Simulation summary

Crystal & Symmetry & Case & Functional & Remark & Result & measured \\
\hline
wolframite-type InVO4 & P2/c & (010) surface, ending in 2 O over V, from the bulk band edges & HSE06 & - & electron affinity 5.1 eV & - \\
potassium hexafluorogermanate & P-3m1 & native germanium interstitial & r2SCAN with HSE06 band edges & - & transition level above valence band (-1/-2) 7.62 eV; transition level below conduction band (-1/-2) 1.12 eV & - \\
Co2CrGa & Fm-3m & (111) surface, ending in half a plane of Ga over Co & r2SCAN & - & work function 4.7 eV & - \\
Al2(SO4)(OH)3Cl·6H2O & C2/c & (31-1) surface, ending in H (out of O2H3) over 2 H, half a plane of O, H, O2H2 (out of O2H3) and OH, from the bulk band edges & r2SCAN+rVV10 & - & ionization potential 7.8 eV & - \\
nickel & - & vacancy-assisted diffusion of substitutional aluminum on nickel sites & r2SCAN & - & migration barrier (in all three dimensions) 1.26 eV; top of the highest hop in which the guest moves 0.80 eV; activation energy of diffusion 2.73 eV; vacancy formation energy 1.52 eV; solute-vacancy binding energy (positive if they attract) 0.05 eV & Ni (Fm-3m): activation energy of diffusion = 2.7776 eV (for Al, dilute solute, chemical diffusion, diffusion couple) \\
BeGeN2 & I-42d & manganese on the germanium site & r2SCAN with HSE06 band edges & - & transition level above valence band (+1/0) 2.02 eV; transition level below conduction band (+1/0) 2.44 eV; transition level above valence band (0/-1) 2.47 eV; transition level below conduction band (0/-1) 1.99 eV; transition level above valence band (-1/-2) 3.26 eV; transition level below conduction band (-1/-2) 1.20 eV & - \\
ordered Mg0.8Hg0.2S & R3m & lanthanum on the mercury site & r2SCAN with HSE06 band edges & further charges may be stable & unpaired electrons (charge +1) 0.00; unpaired electrons (charge 0) 1 & - \\
Cu2HfSe3 & C2/m & interstitial Cu, in the growth that favours it most & r2SCAN with HSE06 band edges & - & formation energy with Fermi level in mid gap 0.56 eV & - \\
cubic yttrium oxide & Ia-3 & germanium on the yttrium site neighboring calcium on the yttrium site & r2SCAN & - & transition level above valence band (+2/+1) -0.12 eV; transition level above valence band (+1/0) 0.26 eV; transition level above valence band (0/-2) 3.21 eV & - \\
Mo0.75V0.25O2 & P42/mnm & random alloy & r2SCAN+U & - & mean nearest neighbour distances (Mo–O) 2.03 Å; mean nearest neighbour distances (V–O) 1.97 Å & - \\
DyPS4 & I41/acd & (213) surface, ending in S (out of PS) over 2 S, S, 2 S, 2 Dy, P (out of PS) and P3S3 & r2SCAN & - & surface energy 0.3 J/m² & - \\
hafnium trisulfide & P21/m & fluorine on the sulfur site, lattice site 2e (0.74, 0.25, 0.45), growth environment where the defect forms most readily & r2SCAN+rVV10 with HSE06 band edges & further charges may be stable & formation energy with Fermi level in mid gap 1.30 eV & - \\
ordered zinc-blende Si0.5Ge0.5 & - & diffusion of interstitial nitrogen, singly negative & CCSD(T) embedded in RPA+ & The program warned of gap_may_close; The region's orbitals weren't clearly set apart from the rest in both structures, so the two regions may not be alike; The program warned of embedding_orbital_count_uncertain and gap_may_close & migration barrier (in all three dimensions) 1.12 eV & - \\
Hg2ZnTe3 & Cc & tellurium-site vacancy, Wyckoff position 4a (0.14, 0.08, 0.38) & r2SCAN+rVV10 with HSE06 band edges & - & transition level above valence band (+2/0) 0.29 eV; transition level below conduction band (+2/0) 0.37 eV; transition level above valence band (0/-2) 0.63 eV; transition level below conduction band (0/-2) 0.03 eV & - \\
Sr2AgZn7(0 0 1) surface & P-4m2 & terminated by Zn over 2 Zn and, on the other side, terminated by Sr over Zn and AgZn & r2SCAN & - & mean surface energy 1.00 J/m²; mean tensile surface stress averaged over directions -0.3 N/m & - \\
ordered Mg0.25Zn0.75Te(1 1 0) surface & I-42m & terminated by MgZnTe2 over Te, from the bulk band edges & r2SCAN+rVV10 & - & electron affinity 3.5 eV & - \\
CrSbSe3 & Pnma & - & r2SCAN+rVV10 & - & energy above hull 0.0 meV/atom; cohesive energy 3.52 eV/atom; density 5.80 g/cm³; formation energy with spin-orbit coupling -0.581 eV/atom & - \\
tin sesquioxide & R-3 & - & r2SCAN+rVV10 & - & exfoliation energy 15.1 meV/Å²; exfoliation energy 37 meV/atom; layer ionisation energy 5.90 eV & - \\
HgIn4Te3 & Pmn21 & (100) surface, ending in half a plane of In over 2 Te & r2SCAN+rVV10 & - & work function 5.0 eV & - \\
aluminum antimonate(1 0 0) surface & I41md & terminated by O over AlSbO2, from the bulk band edges & r2SCAN & - & electron affinity 5.8 eV & - \\
Ca2CuAl & R3m & - & r2SCAN+rVV10 & - & energy of formation -0.1 eV per atom & - \\
V6C2N(10-10) surface & P-31m & terminated by a half-occupied layer of V2N over V2C & r2SCAN & - & outer atoms move out from slab middle (V) -0.26 Å; outer atoms move out from slab middle (N) -0.09 Å & - \\
CaZnFe(AsO4)2(O2) & P-1 & (001) surface, ending in half a plane of CaO2 over As & r2SCAN+U & - & tensile surface stress averaged over directions 0.4 N/m & - \\
PbSb2O6-type calcium metaantimonate & P-31m & self-localized hole & r2SCAN & - & trapping energy 0.76 eV; level above valence band 1.98 eV; distortion energy 1.22 eV; hopping barrier 0.21 eV & - \\